Task: estimate the RPBE result for gallium bismuthide (P4/nmm) (compare: elements).
Answer: RPBE band gap 0.00 eV